Computed values

Q: What does r²SCAN give for an O atom (bonded to 1 In, 1 Ga and 2 Zn; 2.98 Å from the defect) at an O vacancy holding one H (charge +1; as H on metal; the missing O was bonded to 1 In, 1 Ga and 2 Zn; nearest metals Zn at 1.7 Å, Zn at 1.9 Å, Ga at 2.2 Å, In at 2.5 Å and Zn at 3.1 Å) in reduced-density amorphous InGaZnO4 (ρ = 4.75 g cm⁻³) (remark: such values missed their lab check; a learned potential made the glass)?
A: The quadrupole coupling C_Q of ¹⁷O is 3.04 MHz and the field-gradient asymmetry η is 0.44.